Within rSCAN, ZnCd3TeSe2S (space group Cm, no. 8) (remark: doubtful: it includes the strain energy of another functional's geometry) is found to have a Zn4TeSe2S–Cd4TeSe2S mixing energy (P-42m endmembers as reference) of 8.433 meV per atom.